Bi2SbAs (R-3m) by r2SCAN+rVV10 -> size of the Sb NMR quadrupolar coupling C_Q 27.3 MHz, max. NQR freq. (Sb) 8.19 MHz, arsenic electric field gradient (V_zz) -2.09 ×10²¹ V/m², As quadrupolar asymmetry parameter η_Q 0.00, size of the As NMR quadrupolar coupling C_Q 15.7 MHz, max. NQR freq. (As) 7.86 MHz
La2RhIr3 (R-3m) by r²SCAN -> bare conduction-electron plasma energy E_p 2.80 eV, lowest of the three principal unscreened plasma energies 2.74 eV, energy of the lowest plasmon mode 12.26 eV, localized surface plasmon resonance quality factor −ε_1/ε_2 at 633 nm 0.47, solar absorptance α_s (opaque) 35 %, visible transmittance T_vis at a film thickness of 10 nm 20 %